Formula & Space group & measured & Method & Result \\
\hline
CsAu$_{2}$Ga & R-3m & - & DFT-r2SCAN & crystallographic density D$_{x}$ 8.27 g/cc; decomposition energy (negative if stable) 88 meV per atom; E$_{coh}$ per atom 2.88 eV/atom; total DOS at the Fermi energy 0.40 per eV per atom \\
Zr$_{5}$Ga$_{3}$H & P6$_{3}$/mcm & - & DFT-r2SCAN & crystallographic density D$_{x}$ 6.84 g/cc; E$_{coh}$ per atom 4.98 eV/atom; total DOS at the Fermi energy 0.479 per eV per atom \\
ordered HfSe$_{0.5}$S$_{1.5}$ & R-3m & - & r2SCAN+rVV10 & crystallographic density D$_{x}$ 6.22 g/cc; decomposition energy (negative if stable) 10 meV per atom; E$_{coh}$ per atom 5.95 eV/atom \\
ordered Zr$_{0.75}$Ti$_{0.25}$O$_{2}$ & Pc & - & DFT-r2SCAN & crystallographic density D$_{x}$ 5.56 g/cc; E$_{coh}$ per atom 7.33 eV/atom \\
NbSbS$_{2}$ & R-3m & - & DFT (LDA) & crystallographic density D$_{x}$ 5.80 g/cc; total DOS at the Fermi energy 0.47 per eV per atom \\
KIn$_{2}$S$_{3}$ & P-3m1 & - & r2SCAN+rVV10 & crystallographic density D$_{x}$ 4.38 g/cc; decomposition energy (negative if stable) 60 meV per atom; E$_{coh}$ per atom 3.52 eV/atom; total DOS at the Fermi energy 0.20 per eV per atom \\
ZrPtBi & F-43m & - & DFT-r2SCAN & crystallographic density D$_{x}$ 11.66 g/cc; E$_{coh}$ per atom 5.18 eV/atom; total DOS at the Fermi energy 1.209 per eV per atom \\
La$_{2}$Au$_{6}$Si$_{3}$ & P-62m & - & DFT-r2SCAN & crystallographic density D$_{x}$ 11.33 g/cc; decomposition energy (negative if stable) -5 meV per atom; E$_{coh}$ per atom 4.50 eV/atom; total DOS at the Fermi energy 0.41 per eV per atom \\
Li$_{2}$IrGa & F-43m & - & DFT-r2SCAN & crystallographic density D$_{x}$ 8.74 g/cc; E$_{coh}$ per atom 3.73 eV/atom; total DOS at the Fermi energy 0.27 per eV per atom \\
Li$_{2}$BaPd$_{2}$ & P4/mmm & - & DFT-PBEsol & crystallographic density D$_{x}$ 5.90 g/cc; total DOS at the Fermi energy 0.30 per eV per atom \\
LuCuSe$_{2}$ & P3m1 & LuCuSe2 (trigonal, P-3): density 7.35 g/cm³ (X-ray) & DFT-r2SCAN & crystallographic density D$_{x}$ 7.40 g/cc; decomposition energy (negative if stable) 17 meV per atom; E$_{coh}$ per atom 4.67 eV/atom \\
CaNiIn$_{2}$ & Cmcm & - & DFT-r2SCAN & crystallographic density D$_{x}$ 6.40 g/cc; decomposition energy (negative if stable) 2 meV per atom; E$_{coh}$ per atom 3.33 eV/atom; total DOS at the Fermi energy 0.46 per eV per atom \\
SbBr$_{3}$ & P31c & SbBr3 (phase not stated): density 4.35 g/cm³ (298 K) & r2SCAN+D3 & crystallographic density D$_{x}$ 4.16 g/cc; decomposition energy (negative if stable) 20 meV per atom \\
Rb$_{6}$OSe$_{2}$ & P-3m1 & - & r2SCAN+rVV10 & crystallographic density D$_{x}$ 3.96 g/cc; decomposition energy (negative if stable) -16 meV per atom; E$_{coh}$ per atom 2.70 eV/atom \\
double perovskite Cs$_{2}$AgAuCl$_{6}$ & I4/mmm & - & r2SCAN+rVV10 & crystallographic density D$_{x}$ 4.57 g/cc; decomposition energy (negative if stable) -16 meV per atom; E$_{coh}$ per atom 3.02 eV/atom \\
K$_{2}$AuBi & Cmcm & - & r2SCAN+rVV10 & crystallographic density D$_{x}$ 5.87 g/cc; decomposition energy (negative if stable) -36 meV per atom; E$_{coh}$ per atom 2.54 eV/atom \\
ScRhSb & F-43m & - & DFT-PBEsol & crystallographic density D$_{x}$ 7.37 g/cc; total DOS at the Fermi energy 0.92 per eV per atom \\
NaBiP2Se6 & P21 & - & DFT-r2SCAN & crystallographic density D$_{x}$ 4.86 g/cc; decomposition energy (negative if stable) 15 meV per atom; E$_{coh}$ per atom 2.97 eV/atom \\
LuAu$_{3}$ & Pmmn & - & r2SCAN+rVV10 & crystallographic density D$_{x}$ 17.01 g/cc; decomposition energy (negative if stable) -7 meV per atom; E$_{coh}$ per atom 4.75 eV/atom; total DOS at the Fermi energy 0.32 per eV per atom \\
Ta$_{2}$CrRu & Fm-3m & - & DFT-r2SCAN & crystallographic density D$_{x}$ 14.10 g/cc; decomposition energy (negative if stable) 20 meV per atom; E$_{coh}$ per atom 6.69 eV/atom; total DOS at the Fermi energy 0.28 per eV per atom \\
Ag$_{3}$AsI$_{6}$ & C2/m & - & r2SCAN+rVV10 & crystallographic density D$_{x}$ 6.10 g/cc; decomposition energy (negative if stable) 20 meV per atom; E$_{coh}$ per atom 2.35 eV/atom \\
α-GeS & Pnma & density 4.24 g/cm³ (orthorhombic) & DFT-PBEsol & crystallographic density D$_{x}$ 4.44 g/cc \\
ZrTiGa & P6$_{3}$/mmc & - & DFT-r2SCAN & crystallographic density D$_{x}$ 6.44 g/cc; E$_{coh}$ per atom 4.87 eV/atom; total DOS at the Fermi energy 0.91 per eV per atom \\
NaMgPO$_{4}$ & P2$_{1}$/c & - & r2SCAN+rVV10 & crystallographic density D$_{x}$ 2.48 g/cc; decomposition energy (negative if stable) 43 meV per atom; E$_{coh}$ per atom 5.26 eV/atom \\